r2SCAN+D3(BJ) predicts that ordered Zr0.5Ti0.5SeTe in P3m1 (uniaxially strained by -0.5% along [11-20]) has a density of electronic states g(E) within roughly 0.2 eV on either side of the Fermi level of 0.281 states/eV per atom, a total energy per atom referenced to zero strain of 0.197 meV per atom and a uniaxial stress (+ tensile, − compressive) of -0.397 GPa.
r²SCAN gives ScBS3 in C2/m a theoretical density of 3.040 g cm⁻³, an average distance from each atom to its closest neighbor of 2.053 Å, a lattice parameter a of 10.69 Å, a unit-cell edge length b of 7.820 Å, a c of 3.975 Å and a β (conventional cell) of 92.68 degrees.
MACE-MPA-0 (machine-learned potential) gives GaNbO4 in Cmcm a Voigt–Reuss–Hill shear modulus of 37.78 GPa, a Hill Young's modulus EH of 97.08 GPa, a VRH Poisson's ratio of 0.285, a vL (polycrystal) of 5.172 km/s, a shear sound speed (polycrystalline) of 2.837 km/s and a θD from elastic constants of 396.8 K.
PET-OMat-S (machine-learned potential) gives CaAuInGa in C2/m a volume of 22 A^3/atom.